Simulation summary

## Zr5Al3N (space group P63/mcm), (21-32) surface
DFT-PBEsol results
specific surface energy: 2.00 J/m^2

## (021) orthorhombic In4PtSr surface (space group Cmcm)
DFT-r2SCAN results
specific surface energy: 0.82 J/m^2

## (321) cubic TlDy surface (space group Pm-3m)
DFT-r2SCAN results
specific surface energy: 0.91 J/m^2

## (100) cubic Al2Y6N surface (space group Fm-3m)
r2SCAN+rVV10 results
specific surface energy: 1.20 J/m^2

## (001) y-yttrium pyrosilicate surface
DFT-r2SCAN results
specific surface energy: 1.08 J/m^2

## (211) cubic Ir7Sc4Ge6 surface (space group Im-3m)
DFT-r2SCAN results
specific surface energy: 1.88 J/m^2

## (001) tetragonal Ta5S2 surface (space group I4/mmm)
rev-vdW-DF2 results
specific surface energy: 0.36 J/m^2

## Ti5Si4 (space group P41212), (201) surface
DFT-r2SCAN results
specific surface energy: 2.16 J/m^2

## (112) orthorhombic InBiBa2Se5 surface (space group Cmc21)
r2SCAN+rVV10 results
specific surface energy: 0.63 J/m^2

## KTe2F9 (space group P-1), (100) surface
r2SCAN+rVV10 results
specific surface energy: 0.26 J/m^2

## (102) monoclinic RhSrSi2 surface (space group P21/m)
DFT-r2SCAN results
specific surface energy: 0.93 J/m^2

## Nb7Zn6 (space group R-3m), (01-18) surface
DFT-r2SCAN results
specific surface energy: 2.19 J/m^2

## (21-30) hexagonal AlTiZr surface (space group P63/mmc)
r2SCAN+rVV10 results
specific surface energy: 2.27 J/m^2

## CaLaPd4Si4 (space group P4/mmm), (112) surface
DFT-r2SCAN results
specific surface energy: 1.19 J/m^2

## (51-1) monoclinic Ga15PdGe4Sb8Te4 surface (space group Cm)
r2SCAN+rVV10 results
specific surface energy: 0.71 J/m^2

## (010) orthorhombic Ni3Fe5 surface (space group Cmmm)
DFT-r2SCAN results
specific surface energy: 2.50 J/m^2